First-principles data

1. SrCa2MgO4 (Cmmm): r²SCAN (remark: doubtful: the cell and its end members may not have kept one structure) enthalpy of mixing ΔH$_{mix}$ from the Cmmm end members Ca$_3$MgO$_4$ and Sr$_3$MgO$_4$ -5.100 meV/atom